Relaxed structures from a DFT study of the reaction CH3OH* → CH3O* + H* on Ir(211) precovered with 9.1 CO per nm²

They can include metastable forms and reference structures, such as a clean host or a free molecule. Learned potentials proposed many of the starting structures, and made any amorphous part.

A slab (C10Ir72O10), relaxed in rev-vdW-DF2 with the first 36 atoms held:
92
Lattice="10.5678 0 0 -2.1136 10.3543 0 0 0 25" pbc="T T F"
Ir 9.511 0.863 6
Ir 7.397 2.589 6
Ir 5.284 4.314 6
Ir 3.17 6.04 6
Ir 1.057 7.766 6
Ir -1.057 9.492 6
Ir 3.523 0 6.788
Ir 1.409 1.726 6.788
Ir -0.705 3.451 6.788
Ir 7.75 5.177 6.788
Ir 5.636 6.903 6.788
Ir 3.523 8.629 6.788
Ir 5.988 0.863 7.575
Ir 3.875 2.589 7.575
Ir 1.761 4.314 7.575
Ir -0.352 6.04 7.575
Ir 8.102 7.766 7.575
Ir 5.988 9.492 7.575
Ir 0 0 8.363
Ir 8.454 1.726 8.363
Ir 6.341 3.451 8.363
Ir 4.227 5.177 8.363
Ir 2.114 6.903 8.363
Ir 0 8.629 8.363
Ir 2.466 0.863 9.151
Ir 0.352 2.589 9.151
Ir 8.806 4.314 9.151
Ir 6.693 6.04 9.151
Ir 4.579 7.766 9.151
Ir 2.466 9.492 9.151
Ir 7.045 0 9.938
Ir 4.932 1.726 9.938
Ir 2.818 3.451 9.938
Ir 0.705 5.177 9.938
Ir -1.409 6.903 9.938
Ir 7.045 8.629 9.938
Ir 9.508 0.853 10.709
Ir 7.39 2.573 10.7
Ir 5.27 4.304 10.7
Ir 3.161 6.035 10.709
Ir 1.047 7.754 10.715
Ir -1.066 9.48 10.715
Ir 1.397 1.716 11.517
Ir 9.863 3.433 11.474
Ir 7.744 5.17 11.459
Ir 5.619 6.899 11.474
Ir 3.515 8.615 11.517
Ir 1.398 10.341 11.506
Ir 5.983 0.855 12.297
Ir 3.868 2.581 12.297
Ir 1.756 4.305 12.301
Ir -0.34 6.042 12.294
Ir 8.102 7.778 12.294
Ir 5.981 9.484 12.301
Ir 8.436 1.735 13.074
Ir 6.353 3.466 13.075
Ir 4.24 5.161 13.074
Ir 2.112 6.889 13.051
Ir -0.007 8.619 13.063
Ir 8.441 10.35 13.051
Ir 8.768 4.303 13.751
Ir 6.69 6 13.751
Ir 2.429 0.827 13.958
Ir 0.273 2.565 13.984
Ir 4.572 7.683 13.984
Ir 2.438 9.449 13.958
Ir 7.059 0.005 14.6
Ir 5.011 1.823 14.6
Ir 2.822 3.465 14.6
Ir 0.718 5.219 14.592
Ir 9.084 6.81 14.623
Ir 7.084 8.65 14.592
C 2.021 0.436 15.724
C -0.34 2.309 15.716
C 4.443 7.032 15.716
C 2.136 8.97 15.724
C 5.626 2.575 16.186
C 0.967 5.601 16.4
C 8.797 6.46 16.43
C 7.409 8.97 16.4
C 7.043 0.082 16.464
C 2.901 3.466 16.464
O 1.77 0.231 16.831
O 9.84 2.172 16.795
O 4.387 6.625 16.795
O 1.985 8.683 16.831
O 6.075 3.124 17.099
O 1.143 5.871 17.51
O 8.58 6.194 17.533
O 7.638 9.197 17.51
O 7.012 0.121 17.618
O 2.946 3.444 17.618
